First-principles data

Calculations on a sheet of Bi2Se2Te (two layers, turned 180°, Se over Te) with r2SCAN yield an E_vac − E_CBM of 4.69 eV.
With HSE06, we obtain for an isolated sheet of WSeTe (two layers, turned 180°, Te over Se) (remark: doubtful) an E_vac − E_CBM of 4.41 eV.
With PBE+D3(BJ), we obtain for an isolated sheet of GaInO2 (remark: doubtful) an E_vac − E_CBM of 6.52 eV.
With HSE06@PBE, we obtain for a sheet of HgGeSe2 (remark: doubtful) an E_vac − E_CBM of 5.30 eV.
Calculations on an isolated sheet of LuLaGeI2 (two layers, parallel, I over Lu) with HSE06 (remark: doubtful: the run may have ended in a false, metastable or unconverged electronic or spin state) yield an E_vac − E_CBM of 4.15 eV.
With RPBE+D3, we obtain for an isolated sheet of BiSbSTe2 (remark: doubtful) an E_vac − E_CBM of 4.26 eV.
With PBE, we obtain for an isolated sheet of BiSnSbS4 (two layers, parallel, S over Sb) (remark: doubtful) an E_vac − E_CBM of 5.14 eV.
Calculations on an isolated sheet of Ga2SeS (two layers, turned 180°, S over Ga) with PBEsol+D3 (remark: doubtful) yield an E_vac − E_CBM of 3.61 eV.
With PBE+D3, we obtain for a sheet of InSe (two layers, parallel, Se over Se) an E_vac − E_CBM of 4.55 eV.
Calculations on an isolated sheet of Sb2SeTe2 (two layers, parallel, Te over Te) with r2SCAN+D3(BJ) (remark: doubtful) yield an E_vac − E_CBM of 4.87 eV.
With HSEsol, we obtain for an isolated sheet of CdBr2 (two layers, parallel, Br over Cd) an E_vac − E_CBM of 3.88 eV.
With LDA, we obtain for an isolated sheet of WSTe (two layers, turned 180°, S over W) (remark: doubtful) an E_vac − E_CBM of 3.27 eV.
With PBE+D3(BJ), we obtain for a sheet of InGaSeTe (two layers, parallel, Se over a hollow) (remark: doubtful) an E_vac − E_CBM of 4.58 eV.
Calculations on an isolated sheet of Al2SeS (two layers, parallel, Se over Al) with revPBE+D3(BJ) (remark: doubtful) yield an E_vac − E_CBM of 4.03 eV.
With optB88-vdW, we obtain for an isolated sheet of BiSnSbTe4 (two layers, parallel, Te over Bi) (remark: doubtful) an E_vac − E_CBM of 4.67 eV.
Calculations on a sheet of CdSc2Se4 (two layers, turned 180°, Se over Sc) with r2SCAN+rVV10 (remark: doubtful) yield an E_vac − E_CBM of 4.10 eV.